DFT results

With r²SCAN, we obtain for InGaO3(0001) surface (space group #148) an ionization potential (IP) of 7.06 eV.
Calculations on Ca2PaN3(10-1) surface (space group #12) with r²SCAN yield an ionization potential (IP) of 3.27 eV.
With r²SCAN, we obtain for SrMgB2O5(110) surface (space group #15) an ionization potential (IP) of 6.10 eV.
Calculations on the (121) surface of YScS3 (space group Pnma) with r²SCAN yield an ionization potential (IP) of 6.17 eV.